First-principles data

r2SCAN+rVV10 gives a single Mo adatom on W(110) under 1.5% of biaxial compression (remark: not checked against measurements) a hopping diffusion barrier in the easiest direction of 0.801 eV.
r2SCAN ΔSCF predicts that an In atom (with a share of the trapped electrons; neighbours O at 2.09, 2.10 and 2.15 Å; nearest metal In at 2.68 Å; 1.49 Å from the defect) at an O vacancy (charge 0; the missing O was bonded to 3 In and 1 Ga; nearest metals In at 1.5 Å, In at 2.1 Å, In at 2.4 Å, Ga at 2.8 Å and In at 3.7 Å) in amorphous InGaZnO4 (cooled at 270 K/ps) (remark: not checked against measurements; a learned potential made the glass) has a core-level In 3d binding-energy shift (relative to its element's mean in the defect-free film) of 0.26 eV.
HISS gives interstitial H near the interface of Al2O3 on As-terminated In0.5Ga0.5As(001) (5.0 Å into the amorphous Al2O3 from interface 1, the upper As-terminated (001) face of In0.5Ga0.5As against Al2O3, bonded to 1 O at charge +1, bonded to 2 Al at charge -1) (remark: one site in one model; shallow levels aren't counted; its depth differs with its charge) a stable charge with the Fermi level at the VBM of In0.5Ga0.5As of 1 e and a stable charge with the Fermi level at the CBM of In0.5Ga0.5As of -1 e.
DD-r2SCAN gives the complex formed by F on the O site and F on the O site (FO–FO) in bixbyite yttrium sesquioxide (most stable configuration of each charge state) (remark: not checked against measurements) a transition level above valence band (0/-1) of 5.98 eV, a pressure coefficient of the transition level's height above the valence band (0/-1) of 31 meV/GPa and a pressure coefficient of the transition level's depth below the conduction band (0/-1) of -1 meV/GPa.
rev-vdW-DF2//r2SCAN+rVV10 predicts that tricarbonyl(trimethylenemethane)ruthenium adsorbed on a full inhibitor layer of acetylacetone (enol) (bound by Hacac → C5H7O2* + ½ H2; 2.7 per nm²) on clean Cu(111) (1.48 nm² supercell) (remark: not checked against measurements; it binds more strongly between the inhibitors) has a molecular adsorption energy (negative if bound) of -0.31 eV.
r2SCAN on r2SCAN+rVV10 geometries gives intact adsorbed H2S on O(2×1)/Mo(110) with threefold-hollow adsorption at θ_O = 0.5 (coverage 0.89 × 10¹⁴ cm⁻²) (remark: at best metastable, as a reacted form is lower) a work function with the adsorbate of 4.52 eV.
r2SCAN gives an In atom (bonded to 6 O at 2.11 to 2.32 Å) in amorphous In-Ga-Zn oxide (In:Ga:Zn = 5:1:6) (defect-free, quenched sample 4) (remark: such values missed their lab check, which had only other elements; a learned potential made the glass) a quadrupole coupling C_Q of ¹¹⁵In of -198 MHz and a field-gradient asymmetry η of 0.85.
transition-state theory on HSE06-D3(BJ)//r2SCAN+rVV10 gives the reaction O-H* + HfCl4 → O-HfCl3* + HCl at a full inhibitor layer of acetylacetone (enol) (bound by Hacac + OH* → C5H7O2* + H2O; 2.8 per nm²) on native oxide of Co metal (wurtzite CoO(0001) model, 5.7 bridging OH groups per nm²) (1.40 nm² supercell, gas pressure 10 Pa) (remark: not checked against measurements; from a constrained structure, not a true saddle; the products lie above the transition state; with estimated vibrations) a Arrhenius activation energy of the reaction from the adsorbed state (250 °C) of 0.83 eV, a log10 of the rate constant of the reaction from the adsorbed state in s⁻¹ (250 °C) of 5.1 and a log10 of the reaction probability per collision (250 °C) of 0.0.
r2SCAN with HSE06 band edges gives a Mn interstitial (Mn_{i}) in 3C-carborundum (remark: a lower state may be missing; less sure for a partly filled d or f shell) a transition level above valence band (+2/+1) of 1.35 eV and a transition level below conduction band (+2/+1) of 0.88 eV.
B3LYP-D4/C-PCM gives the first transition state in the aqueous cleavage of the Si-Si bond of SiH2(OH)-Si(GeH3)3 (a cluster model of SiGe) by HF2⁻ (3 further explicit waters, etchant at 1 mol/L, associative path; at this point: Si-F forms) a Si-Si distance (bond to the leaving group) of 2.342 Å, a magnitude of the imaginary frequency of 134 cm-1, a Si-F distance (forming bond) of 2.307 Å and an angle between the forming bond and the bond to the leaving group of 83 degrees.
HSE06 on r2SCAN geometries gives an O atom (bonded to 1 Ga and 3 Zn; 3.26 Å from the defect) at an O vacancy (charge +2; the missing O was bonded to 1 In, 1 Ga and 1 Zn; nearest metals In at 2.3 Å, Zn at 2.5 Å, Ga at 2.7 Å, In at 3.4 Å and In at 3.5 Å) in amorphous indium gallium zinc oxide with an atomic ratio of In:Ga:Zn = 1:1:4 (remark: such values missed their lab check; a learned potential made the glass) a quadrupole coupling C_Q of ¹⁷O of -2.39 MHz.
TASK on r2SCAN geometries gives Zn-site-doped ZnO (P63mc, [La]/([La]+[Zn]) = 6.25%, N_La = 2.6×10²¹ cm⁻³) (neutral dopants in a periodic supercell, undoped r2SCAN lattice parameters, without SOC) (remark: not checked against measurements) a shift on doping of the lowest level into which the valence band edge splits of -0.587 eV, a spectral weight of the lowest level into which the valence band edge splits of 9 %, a shift on doping of the second-lowest level into which the valence band edge splits of 0.055 eV and a spectral weight of the second-lowest level into which the valence band edge splits of 73 %.
rev-vdW-DF2 predicts that Ir(111) with adsorbed O2 has a zero-point energy change on adsorption of 0.05 eV, a net Bader charge on the adsorbate of -0.66 e, a work function change on adsorption (one adsorbate per 1.03 nm²) of 0.18 eV and a highest harmonic wavenumber of the adsorbate of 713 cm-1.
r2SCAN ΔSCF on r2SCAN+rVV10 geometries gives an N atom (bonded to 2 C and Zr, and to Si of the surface; one of 2 alike) of intact adsorbed Zr(NMe2)4 on bare Si(100) slab with p(2×2) dimer buckling (coverage 0.85 × 10¹⁴ cm⁻²) (remark: its lab check passed, but had no case like this) a core-level N 1s binding energy (from the vacuum level of the adsorbate-free surface, calibrated to one measured line) of 404.25 eV.
scalar-relativistic r2SCAN predicts that an isolated pair of neutral Be and Ti atoms (lowest electronic state found, spin-unrestricted) has a net number of unpaired spins (0.7 Å apart) of 0.00, a net number of unpaired spins (0.8 Å apart) of 0.00, a net number of unpaired spins (0.9 Å apart) of 0.00, a net number of unpaired spins (1 Å apart) of 0.00, a net number of unpaired spins (1.1 Å apart) of 0.00 and a net number of unpaired spins (1.2 Å apart) of 0.00.
HSE06 predicts that an adatom of Mo on free-standing monolayer 2H-WS2 (remark: the same atoms are lower as another defect; such sites, shapes and spins missed their lab check) has a height of the Mo atom above the sheet's outer atomic plane (charge 0) of 2.11 Å, a Bader charge of the Mo atom (charge 0) of 0.41 e, a net spin moment (charge -1) of 3 μB, a distance from the Mo atom to its nearest neighbour, S (charge -1) of 2.27 Å, a height of the Mo atom above the sheet's outer atomic plane (charge -1) of 1.22 Å and a Bader charge of the Mo atom (charge -1) of 0.70 e.
HSE06 ΔSCF on r2SCAN+rVV10 geometries gives a Mo atom (in F4Mo; bonded to 4 F, and to 3 O of the surface) of reacted MoF6 (split into F4Mo (on Al and O) and 2 × F (on Al)) on bare alpha-Al2O3 (0001) (coverage 0.73 × 10¹⁴ cm⁻²) (remark: its lab check passed, but had no case like this; its calibration, in a metal, may not carry over; other products may be lower; less sure, as electrons probably drifted into a level that the hole pulls down; functionals disagree widely; less sure for a transition metal in a compound) a core-level Mo 3d5/2 binding energy (from the vacuum level of the adsorbate-free surface, calibrated to one measured line) of 240.41 eV.
ωB97M-V/SMD//B3LYP-D4 with 12 explicit outer waters and a learned potential's vibrations predicts that the aqueous conversion of [TiF(H2O)5]³⁺ (octahedral, singlet) to [TiF(H2O)6]³⁺ (capped trigonal prismatic, singlet) (liquid water as the balancing species) (remark: not checked against measurements; unsure by about 10 kJ/mol) has a standard Gibbs energy change at 25 °C of 41.0 kJ/mol.
r2SCAN with HSE06 band edges gives Ga on the Sn site (GaSn) in rutile tin(IV) oxide in P42/mnm, no. 136 (remark: this method missed its lab check) a highest stable charge of 1 e and a lowest stable charge of -1 e.
r2SCAN predicts that C on As's site next to interstitial H in cubic BAs in F-43m (in its lowest form at each charge) (remark: not checked against measurements) has a relaxation volume (charge 0) of -8.6 Å³, a slope of the formation energy with tensile biaxial strain in the (001) plane (charge 0) of 116 meV/%, a slope of the formation energy with tensile strain under uniaxial stress along [110] (charge 0, minimum over orientations) of 13 meV/% and a slope of the formation energy with tensile strain under uniaxial stress along [110] (charge 0, maximum over orientations) of 101 meV/%.
scalar-relativistic MP2 gives an isolated neutral Kr–In atom pair (zero of energy at infinitely separated atoms, lowest electronic state obtained) (remark: not checked against measurements) an interaction energy (0.4 Å apart) of 5064.1 eV, an interaction energy (0.45 Å apart) of 3564.0 eV, an interaction energy (0.5 Å apart) of 2580.5 eV, an interaction energy (0.6 Å apart) of 1469.5 eV, an interaction energy (0.7 Å apart) of 890.8 eV and an interaction energy (0.8 Å apart) of 545.9 eV.
ωB97M-V//ωB97X-D3(BJ) gives gaseous InMe2(SH) (name: dimethyl(sulfanyl)indium) a In 5p share of the extra electron's orbital in the relaxed anion of 41 %, a In 5s share of the extra electron's orbital in the relaxed anion of 23 %, a C 2p share of the extra electron's orbital in the relaxed anion of 10 %, a S 3p share of the extra electron's orbital in the relaxed anion of 8 %, a H 1s share of the extra electron's orbital in the relaxed anion of 4 % and a share of the extra electron's orbital in the relaxed anion that lies outside the free atoms' occupied shells of 10 %.
TASK gives missing O atom with F added, near the boundary of amorphous HfO2 on amorphous SiO2 (0.3 Å into the a-HfO2 from interface 1) (remark: one site in one model; its depth differs with its charge; the same calculation in HSE06 missed its lab check) a transition level above valence band of amorphous HfO2 (+1/-1) of 3.29 eV.
RPBE on r2SCAN geometries predicts that slip by [0001] on (11-20) in TiB2 in P6/mmm (between atomic planes 1.51 Å apart) (remark: not checked against measurements) has a unstable stacking fault energy (also relaxed sideways) of 4221 mJ/m².
r2SCAN gives a Ga atom (bonded to 4 O; 3.45 Å from the defect) at interstitial H (charge -1; as a hydroxyl; nearest metals Ga at 2.4 Å, Ga at 2.5 Å, Ga at 2.5 Å, Ga at 2.7 Å and In at 3.3 Å) in amorphous indium gallium zinc oxide with an atomic ratio of In:Ga:Zn = 1:3:2 (remark: such values missed their lab check; a learned potential made the glass; it may ionize in a larger cell; metals trap two of the electrons, and in HSE06 such forms are almost never as stable as charge +1) a quadrupole coupling C_Q of ⁷¹Ga of 17.7 MHz and a field-gradient asymmetry η of 0.17.
transition-state theory on ωB97M-V//r2SCAN+rVV10 gives aniline adsorbed on F-terminated amorphous SiO2 (4.1 F nm⁻²) (1.45 nm² supercell) (remark: not checked against measurements; one patch of a glass that a learned potential made; the slab has a lower form) a Arrhenius activation energy of molecular desorption (250 °C) of 0.66 eV, a log10 of the rate constant of molecular desorption in s⁻¹ (150 °C) of 9.1, a log10 of the rate constant of molecular desorption in s⁻¹ (250 °C) of 10.6, a log10 of the rate constant of molecular desorption in s⁻¹ (350 °C) of 11.6 and a log10 of the rate constant of molecular desorption in s⁻¹ (450 °C) of 12.3.
r2SCAN+rVV10//rev-vdW-DF2 predicts that the loss of one H atom from adsorbed OOH to the Rh(111) surface, leaving O2* and H* (remark: the same calculation in rev-vdW-DF2 missed its lab check; a bond is so stretched that an adsorbate may be little more than its pieces; the barrier may be far too high, as the path may not begin at the reactant's lowest pose; only an estimate, as no saddle converged; the slab's lower magnetic state isn't used) has an activation barrier from the adsorbed reactant of 0.28 eV.
PBEsol ΔSCF on r2SCAN+rVV10 geometries gives a surface Hf atom (bonded to 6 O and H, and to C of the adsorbate; 1.5 Å below the adsorbate-free surface's top heavy atom) beside intact adsorbed HfCp(NMe2)3 on clean monoclinic HfO2(-111) slab (coverage 0.76 × 10¹⁴ cm⁻²) (remark: its lab check passed, but had no case like this; its calibration, in a metal, may not carry over; less sure for a transition metal in a compound) a core-level Hf 4f7/2 binding energy (from the vacuum level of the adsorbate-free surface, calibrated to one measured line) of 21.22 eV.
rev-vdW-DF2 predicts that solid Ti(C7H7)(C5H5) (C7H7 has SMILES C1=CC=C[CH-]C=C1) (molecular crystal, space group Pnma, 4 formula units per primitive cell, hypothetical packing copied from the Zr analogue) (remark: this method missed its lab check on differences between like compounds; probably too high, as the crystal has no thermal expansion or disorder) has a sublimation entropy at 298 K and 1 bar of 187 J/(mol K).
PBE0-D3(BJ) gives gaseous Ru(allyl)2 (remark: a ground state's spin is unsure) a shortest Ru-C distance (centre to ligand) of 2.047 Å, a longest Ru-C distance (centre to ligand) of 2.162 Å, an intrinsic atomic orbital charge on the central Ru of 0.54 e and a Bader charge on the central Ru of 0.59 e.
ωB97M-V//ωB97X-D3(BJ) gives the post-reaction complex of the ligand exchange NbBr5 + Al(CH3)3 → Nb(CH3)Br4 + Al(CH3)2Br in the gas phase (spin multiplicity 1) (remark: not checked against measurements) an enthalpy at 298 K relative to the separated reactants of -126.7 kJ/mol.
RPBE on rescaled r2SCAN geometries predicts that diffusion of interstitial He in tantalum(III) nitride in P-6m2, no. 187 (remark: not checked against measurements) has a migration barrier for diffusion along [001] (without zero-point energy) of 1.11 eV and a migration barrier for diffusion along [001] (with zero-point energy from r2SCAN) of 1.04 eV.